Simulation summary

## Ti substituting for Al at the (211) twin boundary in θ-CuAl2, 1.36 solute atoms per nm²
GGA-PBEsol results
remark: not checked against measurements; may include another fault beside the boundary
E_seg (best site, relative to the matching site in bulk CuAl2, negative if bound): -0.57 eV